Simulation summary

Within HSE, interstitial H atom in the vicinity of the a-HfO2/a-InGa3Zn2O8 interface (6.0 Å inside a-HfO2 from interface 2, coordinated by 1 O (q = +1) or 2 Hf (q = -1)) (remark: one site in one model; a metastable level; this method missed its lab check) is found to have a thermodynamic transition level ε(0/-1) relative to the valence band maximum of amorphous InGa3Zn2O8 of 1.73 eV, an E_CBM(a-InGa3Zn2O8) − ε(0/-1) of 1.13 eV, a thermodynamic transition level ε(0/-1) relative to the valence band maximum of amorphous HfO2 of 1.62 eV and an E_CBM(a-HfO2) − ε(0/-1) of 3.93 eV.

Within HSE, an O vacancy near the interface of amorphous Al2O3 on amorphous InGa3Zn2O8 (2.6 Å into the amorphous InGa3Zn2O8 from interface 1) (remark: one site in one model; the glass itself may hold the carrier; includes a wider rearrangement of the stack; a lower structure may be missing; this method missed its lab check) is found to have a thermodynamic transition level ε(+2/0) relative to the valence band maximum of amorphous InGa3Zn2O8 of 2.64 eV.